HF2⁻ attack on a Si(OSiH3)F2-OSiH3 cluster representing SiO2 with Si–O bond rupture in aqueous medium, 2 further explicit waters, etchant at 1 mol/L, associative path
functional: ωB97M-V/C-PCM//B3LYP-D4
remark: this method missed its lab check
reactant-complex free energy at 25 °C, referenced to the free reactants: 23.6 kJ/mol
Gibbs free energy of the first transition state (Si-F bond formation) relative to the separated reactants at 25 °C: 25.2 kJ/mol
free energy of intermediate 1 (adduct) at 25 °C with respect to the separated reactants: 0.1 kJ/mol
Gibbs energy change from the separated reactants to transition state 2 (formation of the Si–F bond accompanied by hydrogen transfer) at 25 °C: 33.7 kJ/mol
ΔG(separated reactants → adduct Int2) at 25 °C: 26.6 kJ/mol
G_rel of the 3rd intermediate (adduct, T = 25 °C, zero at isolated reactants): -2.9 kJ/mol

Si-O bond-cleavage reaction of Si((CH2)3NH2)(OH)2-OSiH3 with H3PO4 in aqueous medium (cluster model of low-k film or silane monolayer), 3 further explicit waters, etchant at 1 mol/L, associative path
functional: PBE0-D3(BJ)/SMD//B3LYP-D4
remark: this method missed its lab check
reactant-complex free energy at 25 °C, referenced to the free reactants: -27.5 kJ/mol
Gibbs free energy of the intermediate (adduct) relative to the separated reactants at 25 °C: 12.4 kJ/mol
ΔG‡ of the second TS (Si–O scission with H transfer, 25 °C) measured from the separated reactants: 29.7 kJ/mol
G(product complex) − G(separated reactants) at 25 °C: -30.2 kJ/mol

HF2⁻-induced cleavage of the Si-C bond of Si(OH)3-C6H5 in water (cluster model of an as-deposited or plasma-treated low-k film), 3 further explicit waters, etchant at 1 mol/L, associative path
functional: PBE0-D3(BJ)/SMD//B3LYP-D4
remark: this method missed its lab check
reactant-complex free energy at 25 °C, referenced to the free reactants: 4.2 kJ/mol
Gibbs free energy of the first transition state (Si-F bond formation) relative to the separated reactants at 25 °C: 59.6 kJ/mol
Gibbs free energy of the intermediate (adduct) relative to the separated reactants at 25 °C: 38.6 kJ/mol
G(TS2) − ΣG(isolated reactants) for Si–C bond breaking with H transfer at 25 °C: 122.8 kJ/mol
G(product complex) − G(separated reactants) at 25 °C: -89.2 kJ/mol

Ge(SiH3)2(OH)-SiH3 + H2SO5 reaction in water (Ge–Si bond oxidation, cluster model of SiGe), 3 further explicit waters, etchant at 1 mol/L, its parts already together, one-step oxidation
functional: r2SCAN-D4/SMD//B3LYP-D4
remark: this method missed its lab check
reactant-complex free energy at 25 °C, referenced to the free reactants: 10.9 kJ/mol
ΔG‡ (separated-reactant reference), Ge-O and Si-O formation with Ge-Si and O-O rupture and 2 H transfers, 25 °C: 48.3 kJ/mol
G(product complex) − G(separated reactants) at 25 °C: -426.8 kJ/mol

Si–N bond-breaking reaction of Si(NHSiH3)(NH2)2-NH2 (a cluster representing silicon nitride) with HF and H3PO4 in water, 3 further explicit waters, etchant at 1 mol/L, its parts already together, associative path
functional: ωB97M-V/SMD//B3LYP-D4
remark: this method missed its lab check
reactant-complex free energy at 25 °C, referenced to the free reactants: -14.4 kJ/mol
Gibbs free energy of the first transition state (Si-O bond formation) relative to the separated reactants at 25 °C: 0.5 kJ/mol
free energy of intermediate 1 (adduct) at 25 °C with respect to the separated reactants: -77.5 kJ/mol
Gibbs energy change from the separated reactants to transition state 2 (formation of the Si–F bond accompanied by hydrogen transfer) at 25 °C: -6.6 kJ/mol
ΔG(separated reactants → adduct Int2) at 25 °C: -80.5 kJ/mol
G_rel of the 3rd intermediate (adduct, T = 25 °C, zero at isolated reactants): -106.6 kJ/mol

H2O2-induced Ge–Si bond oxidation with F⁻ participation in aqueous medium for a cluster mimicking SiGe (GeH(SiH3)2-SiH3), 3 further explicit waters, etchant at 1 mol/L, its parts already together, multistep oxidation
functional: PBE0-D3(BJ)/SMD//B3LYP-D4
remark: this method missed its lab check
reactant-complex free energy at 25 °C, referenced to the free reactants: 25.7 kJ/mol
Gibbs free energy of the first transition state (Si-F bond formation) relative to the separated reactants at 25 °C: 49.1 kJ/mol
ΔG(INT) vs. separated reactants (bond intact, 25 °C): 37.4 kJ/mol
Gibbs energy of the second transition state relative to the separated reactants (Ge-O forms, Si-O forms, Ge-Si breaks, O-O breaks and H transfer, 25 °C): 89.8 kJ/mol
G(product complex) − G(separated reactants) at 25 °C: -374.1 kJ/mol

Ga-P bond breaking by H3PO4(aq) in GaP modeled as a Ga(OH)2(H2O)-PH2 cluster, 2 further explicit waters, etchant at 1 mol/L, a path on which the metal first binds the new group
functional: PBE0-D3(BJ)/SMD//B3LYP-D4
remark: this method missed its lab check; includes the metal's uptake of water; the metal may hold too few waters
reactant-complex free energy at 25 °C, referenced to the free reactants: -35.5 kJ/mol
Gibbs free energy of the first transition state (Ga-O bond formation) relative to the separated reactants at 25 °C: 2.3 kJ/mol
G_rel of the 1st intermediate (intact bond, new metal-bound group other than H2O, T = 25 °C, referenced to separated reactants): -52.5 kJ/mol
ΔG‡ of TS2 (2 H transfers) measured from the separated reactants at 25 °C: 1.2 kJ/mol
Gibbs energy of the 2nd intermediate with respect to the infinitely separated reactants at 25 °C (bond retained, new group other than water coordinated to the metal): -21.2 kJ/mol
G(product complex) − G(separated reactants) at 25 °C: -29.2 kJ/mol

aqueous-phase hydrolysis of the Ge-O linkage by H3O⁺ in the Ge(OH)3-OGe(OH)3 cluster representing GeO2, 2 further explicit waters, etchant at 1 mol/L, associative path
functional: ωB97M-V/C-PCM//B3LYP-D4
remark: this method missed its lab check; probably too high, as the hydronium must stay beside the bond
reactant-complex free energy at 25 °C, referenced to the free reactants: 24.8 kJ/mol
Gibbs free energy of the first transition state (Ge-O bond formation) relative to the separated reactants at 25 °C: 38.9 kJ/mol
free energy of intermediate 1 (adduct) at 25 °C with respect to the separated reactants: 37.0 kJ/mol
ΔG(separated reactants → adduct Int2) at 25 °C: 42.9 kJ/mol
G(product complex) − G(separated reactants) at 25 °C: 34.1 kJ/mol